Simulation summary

Sr$_{2}$CuF$_{6}$ in Cmce, orthorhombic, start: r²SCAN | spin-polarised G₀W₀@r2SCAN (with r2SCAN+U's spin-orbit coupling added) | fundamental gap from one-shot GW on top of r2SCAN with SOC included: 6.69 eV | energy separation between spin-up and spin-down conduction band minima from single-shot GW on r2SCAN with SOC: 1.58 eV | onset of unoccupied d states measured from the conduction band bottom (G0W0+SOC, r2SCAN starting point): 0.00 eV
BaZnO$_{2}$ in P3$_{1}$21, trigonal, neutral oxygen vacancy | r²SCAN | neutral vacancy formation energy E$_{f}$ for the highest-electronegativity element: 4.67 eV | change in total cell magnetization due to one vacancy: 0.00 Bohr magnetons
COS in R3m, rhombohedral | r2SCAN+rVV10 | heat of formation: -0.53 eV atom⁻¹
Bi$_{7}$VSb$_{24}$S$_{48}$ in Cm, monoclinic | HSE06 | calculated band gap: 1.42 eV
8H-SiC | G₀W₀@r2SCAN | calculated E$_{g}$^dir (G0W0+SOC): 4.21 eV | calculated energy difference between the lowest direct and fundamental quasiparticle gaps (G₀W₀ including spin–orbit coupling): 1.20 eV
NaCuTe$_{2}$ in P2$_{1}$/c, monoclinic | r2SCAN+rVV10 | net magnetic moment μ: 0.00 μ_B/atom
YVO$_{4}$ in I4$_{1}$/amd, tetragonal, (100) surface | band alignment in G0W0 (on r2SCAN's bands) | G0W0 ionization potential of the most stable surface: 9.02 eV | E$_{vac}$ − E$_{CBM}$ (G_0W_0): 3.82 eV
distorted-rutile NbO$_{2}$ in I4$_{1}$/a, tetragonal | r2SCANh | net magnetic moment μ: 0.00 μ_B/atom
ZnW$_{2}$O$_{6}$ in Pmn2$_{1}$, orthorhombic | r2SCAN+U | atomic volume: 11.6 A^3/atom
RuCu$_{3}$Si$_{8}$P$_{12}$ in P1, triclinic | r²SCAN | bulk modulus K: 105 GPa
LiAlZrO4 in Imma | r²SCAN | volumetric mass density: 4.06 g/cm3 | formation energy ΔE$_{cp}$ relative to the most competing phases: 155 meV per atom | atomization energy per atom: 6.32 eV atom⁻¹
MnAm$_{2}$N$_{3}$ in Immm, orthorhombic, (101) surface | r²SCAN | work function: 2.30 eV
TaBeB in P6$_{3}$/mmc, hexagonal, (10$\bar{1}$2) surface | r²SCAN | work function: 4.70 eV
CaMgTi$_{2}$O$_{6}$ in P4$_{2}$mc, tetragonal | r²SCAN | atomic volume: 10.6 A^3/atom
Er$_{6}$CoTe$_{2}$ in Amm2, orthorhombic | r2SCAN+rVV10 (remark: 4f moments left out; the magnetic order is undecided) | maximum local moment m$_{max}$: 0.95 Bohr magnetons | μ$_{0M}$: 0.00 T | abs(P(E$_{F}$)): 0.00 % | FM stabilisation energy against the most favourable competing order: -3 meV per magnetic atom
MgCoO2 in P21/m | r2SCAN+U+rVV10 | heat of formation: -2.13 eV atom⁻¹
GeSeS in P2$_{1}$/c, monoclinic | HSE06+D3 | calculated lowest direct bandgap: 2.87 eV | calculated band gap including spin-orbit coupling: 2.47 eV | volumetric mass density: 4.15 g/cm3 | formation energy ΔE$_{cp}$ relative to the most competing phases: 6 meV per atom [experiment: GeSeS (β): density = 3.6 g/cm³ (phase obtained by shock compression)]
V$_{3}$GaC$_{2}$ in P6$_{3}$/mmc, hexagonal, interstitial sulfur | r²SCAN | S–host binding energy for a single guest atom: -2.91 eV | effective volume of one added sulfur atom: 19.0 Å³ | change in the cell's net magnetic moment due to a single sulfur interstitial: 0.00 Bohr magnetons
SrRh$_{2}$P$_{2}$ in I4/mmm, tetragonal | r²SCAN | heat of formation: -1.05 eV atom⁻¹
Co$_{5}$B$_{2}$P in I4/mcm, tetragonal | r2SCAN+rVV10 | net magnetic moment μ: 0.70 μ_B/atom
CoAu$_{2}$O$_{5}$ in C2, monoclinic | r²SCAN | maximum local moment m$_{max}$: 0.70 Bohr magnetons | μ$_{0M}$: 0.06 T | FM stabilisation energy against the most favourable competing order: 35.8 meV per magnetic atom
Cu$_{2}$ZnSnTeSe$_{3}$ in P1, triclinic | HSE06+D3 | heat of formation: -0.42 eV atom⁻¹
AgCd$_{2}$AlTe$_{4}$ in I$\bar{4}$2m, tetragonal, sodium dopant on a cadmium site | the study of a defect (r2SCAN+rVV10, against HSE06's band edges) | defect formation energy at mid-gap under the most favorable growth conditions: 0.42 eV
SrPdF$_{5}$ in C2/c, monoclinic | r2SCAN+rVV10 | volumetric mass density: 5.24 g/cm3 | formation energy ΔE$_{cp}$ relative to the most competing phases: 29 meV per atom | atomization energy per atom: 4.24 eV atom⁻¹
TiMo in Pm$\bar{3}$m, cubic | r²SCAN | net magnetic moment μ: 0.00 μ_B/atom
HfOsSi in Ima2, orthorhombic, (100) surface | the study of adsorption in HSE06+D4 (starting from r2SCAN's structures) | energy of adsorption of CO from the D4-corrected HSE06 hybrid functional: -3.594 eV
NdNbO4 in C2/c | r²SCAN | self-trapped hole level depth: 1.37 eV | self-trapped hole (STH) binding energy: 0.393 eV
Rb2NaFeF6 in Fm-3m | r2SCAN+U | net magnetic moment μ: 0.00 μ_B/atom
PbTi2O6 in C2/m | G0W0 with spin-orbit coupling | calculated band gap: 2.21 eV
YRhO$_{3}$ in Pnma, orthorhombic | r2SCAN+rVV10 | net magnetic moment μ: 0.00 μ_B/atom
GaAl$_{3}$O$_{6}$ in R$\bar{3}$, rhombohedral | r²SCAN | ε$_{elec}$ from r2SCAN: 3.28
Y$_{5}$W$_{2}$O$_{12}$ in C2/m, monoclinic | r2SCAN+U | atomic volume: 13.2 A^3/atom